compound	symmetry	functional	remark	net spin moment [μB per atom]
Co2Fe4TeSe5	Pm	DFT (r2SCAN)	-	0.00
vysotskite (PdS)	P42/m	r²SCAN+rVV10	-	0.00
tetragonal AgTmTe2	-	DFT (r2SCAN)	4f moments left out	0.00
calcium titanium oxide (CaTiO2)	P-6m2	r²SCAN+U	-	0.00
CaMnNH	P21/m	DFT (r2SCAN)	-	0.00
bismuth tungstate	Pbcn	DFT (r2SCAN)	-	0.00
barium palladium germanide (Ba4Pd2Ge)	I-42d	DFT (r2SCAN)	-	0.00
niobium dioxide	Pbcn	r²SCAN+rVV10	-	0.32